{"formula": "In2SnSe", "sg": "I-42d, tetragonal", "xc": "r2SCAN+rVV10", "shear modulus [GPa]": 17, "Young's modulus [GPa]": 45}
{"formula": "TaRu", "sg": "P4/mmm, tetragonal", "experimental value": "Young's modulus = 250 GPa (L1_0)", "xc": "r²SCAN", "shear modulus [GPa]": 80, "Young's modulus [GPa]": 218}
{"formula": "α-zirconium", "sg": "P6_3/mmc, hexagonal", "experimental value": "shear modulus = 34.54 GPa (298 K, average of experimental values), Young's modulus = 94.5 GPa (hcp, average)", "xc": "r²SCAN", "shear modulus [GPa]": 41, "Young's modulus [GPa]": 108}
{"formula": "Cr12Rh17", "sg": "I-43m", "xc": "r²SCAN", "shear modulus [GPa]": 70, "Young's modulus [GPa]": 188}
{"formula": "Ca16GeMo15O48", "sg": "P-1, triclinic", "xc": "r2SCAN+U", "shear modulus [GPa]": 83, "Young's modulus [GPa]": 216}
{"formula": "SrLaAl3O7", "sg": "Cmm2, orthorhombic", "xc": "r2SCAN+rVV10", "shear modulus [GPa]": 60, "Young's modulus [GPa]": 154}
{"formula": "Sr2(O2)F2", "sg": "C2/m, monoclinic", "xc": "r²SCAN", "shear modulus [GPa]": 15, "Young's modulus [GPa]": 41}
{"formula": "Pd3Te2", "sg": "Cmcm", "xc": "r²SCAN", "shear modulus [GPa]": 27, "Young's modulus [GPa]": 76}
{"formula": "Cu2ZnGeTe3S", "sg": "Cm, monoclinic", "xc": "r²SCAN", "shear modulus [GPa]": 28, "Young's modulus [GPa]": 73}
{"formula": "CdMnCr4S8", "sg": "F-43m, cubic", "xc": "r²SCAN", "shear modulus [GPa]": 36, "Young's modulus [GPa]": 94}
{"formula": "elemental silicon (Si)", "experimental value": "shear modulus = 66.2 GPa, Young's modulus = 160 GPa (300 K, nominal value)", "xc": "r²SCAN", "shear modulus [GPa]": 69, "Young's modulus [GPa]": 166}
{"formula": "Zr3SiO", "sg": "Cmcm, orthorhombic", "xc": "r2SCAN+rVV10", "shear modulus [GPa]": 94, "Young's modulus [GPa]": 238}
{"formula": "MgRh2Ge", "sg": "Fm-3m", "xc": "r²SCAN", "shear modulus [GPa]": 79, "Young's modulus [GPa]": 208}
{"formula": "TiRh3Zn2", "sg": "P-3m1, trigonal", "xc": "r2SCAN+rVV10", "shear modulus [GPa]": 88, "Young's modulus [GPa]": 231}
{"formula": "SrCaTi2O6", "sg": "Cmcm, orthorhombic", "xc": "r²SCAN", "shear modulus [GPa]": 110, "Young's modulus [GPa]": 276}
{"formula": "AlZr6N4", "sg": "P6_3/mmc, hexagonal", "xc": "r²SCAN", "shear modulus [GPa]": 118, "Young's modulus [GPa]": 291}